| Crystal | Symmetry | Theory | Remark | Result |
|---|---|---|---|---|
| Bi4 O11 V2 | #14 | hybrid DFT (HSE06) | - | electron density-of-states effective mass (HSE06) 1.09 m₀; n-type Fermi surface complexity factor Nv*K* from HSE06 0.9; HSE06 electron effective mass along the lightest direction 1.00 m₀; maximum eigenvalue of the electron effective mass tensor at the HSE06 level 1.43 m₀; minimum vertical separation between the two lowest conduction bands near the CBM (HSE06) 0.05 eV; assured Fermi surface complexity factor for electrons from HSE06 0.9 |
| As7 O24 Pr1 Ti6 | #1 | HSE06 with spin-orbit coupling where it matters, at 300 K | without spin-orbit coupling | electron density-of-states effective mass (HSE06) 3.09 m₀ |